Simulation summary

We ran r2SCAN with a full core hole on an O atom (of a hydroxyl; neighbours In at 2.18 Å (which has 6 O), In at 2.23 Å (5 O), In at 2.36 Å (6 O); H at 0.984 Å; 0.98 Å from the defect) at interstitial H (charge +1; as a hydroxyl; nearest metals In at 2.5 Å, In at 2.6 Å, In at 2.9 Å, In at 3.1 Å and In at 3.3 Å) in amorphous In2O3 (remark: such values missed their lab check; a learned potential made the glass; the structure isn't a minimum in HSE06) and found that its defect-induced shift of the same atom's O K-edge onset is 2.02 eV and its centre-of-gravity shift of the O K-edge absorption spectrum with respect to the same atom in the defect-free cell is 0.71 eV.
When the O atom (of those within 4 Å) whose 1s level changes most at an O vacancy (charge 0) in low-density amorphous InGaZnO4 (5.24 g/cm³) is calculated with r2SCAN with half a core hole (remark: such values missed their lab check; a learned potential made the glass; some sites include a lasting rearrangement of the glass), the mean shift of the O K-edge absorption onset relative to the same atom in the defect-free structure (17 sites) is -0.33 eV, the shift in the O K-edge onset energy relative to the same atom in the defect-free structure, lowest value among 17 sites is -0.86 eV, the chemical shift of the O K absorption edge onset relative to the same atom with no defect (top of the range over 17 sites) is 0.65 eV, the standard deviation (1σ) of the O K-edge absorption onset shift over 17 sites is 0.38 eV, the average defect-induced shift in the oxygen K-edge absorption onset over the 4 sites with 1 In and 2 Ga bonded neighbours, each referenced to the same atom without the defect is -0.25 eV and the shift of the onset of the O K-edge absorption (relative to the same atom without the defect, mean over the 3 sites where it's bonded to 1 In, 1 Ga and 1 Zn) is -0.28 eV.
We ran LAK with a full core hole on r2SCAN geometries on an O atom (neighbours In at 2.12 Å (which has 6 O), In at 2.14 Å (6 O), In at 2.18 Å (5 O), In at 2.28 Å (4 O); 3.66 Å from the defect) at an O vacancy (charge 0; the missing O was bonded to 3 In; nearest metals In at 1.7 Å, In at 2.0 Å, In at 2.6 Å, Zn at 3.3 Å and In at 3.6 Å) in a-In–Ga–Zn–O with cation ratio In:Ga:Zn = 3:1:1 (remark: such values missed their lab check; a learned potential made the glass) and found that its defect-induced shift of the same atom's O K-edge onset is -0.09 eV and its centre-of-gravity shift of the O K-edge absorption spectrum with respect to the same atom in the defect-free cell is 0.02 eV.
We ran LAK with a full core hole on r2SCAN geometries on an O atom (neighbours Zn at 1.94 Å (which has 4 O), Zn at 1.95 Å (4 O), Zn at 2.01 Å (4 O), Zn at 2.02 Å (3 O); 2.6 Å from the defect) at an O vacancy (charge 0; the missing O was bonded to 1 In and 3 Zn; nearest metals Zn at 1.5 Å, Zn at 1.7 Å, In at 1.9 Å, Zn at 2.5 Å and Zn at 3.6 Å) in a-In–Ga–Zn–O with cation ratio In:Ga:Zn = 1:1:4 (remark: such values missed their lab check; a learned potential made the glass) and found that its defect-induced shift of the same atom's O K-edge onset is -0.07 eV and its centre-of-gravity shift of the O K-edge absorption spectrum with respect to the same atom in the defect-free cell is -0.22 eV.
When an O atom (of a hydroxyl; neighbours Zn at 1.94 Å (which has 5 O), In at 2.11 Å (5 O); H at 1.017 Å; 1.02 Å from the defect) at interstitial H (charge +1; as a hydroxyl; nearest metals Zn at 2.3 Å, In at 2.4 Å, Ga at 2.5 Å, Zn at 2.7 Å and In at 3.0 Å) in a-In–Ga–Zn–O with cation ratio In:Ga:Zn = 4:2:3 is calculated with LAK with a full core hole on r2SCAN geometries (remark: such values missed their lab check; a learned potential made the glass; includes a lasting rearrangement of the glass), the defect-induced shift of the same atom's O K-edge onset is 1.04 eV and the centre-of-gravity shift of the O K-edge absorption spectrum with respect to the same atom in the defect-free cell is 1.03 eV.
We ran LAK with a full core hole on r2SCAN geometries on an O atom (neighbours Ga at 1.83 Å (which has 4 O), Ga at 1.93 Å (4 O), Ga at 2.02 Å (5 O); 2.38 Å from the defect) at an O vacancy (charge 0; the missing O was bonded to 4 Ga; nearest metals Ga at 1.4 Å, Ga at 2.0 Å, Ga at 2.1 Å, Ga at 2.2 Å and Ga at 3.4 Å) in Ga2O3 with an amorphous structure (remark: such values missed their lab check; a learned potential made the glass) and found that its defect-induced shift of the same atom's O K-edge onset is -0.09 eV and its centre-of-gravity shift of the O K-edge absorption spectrum with respect to the same atom in the defect-free cell is -0.22 eV.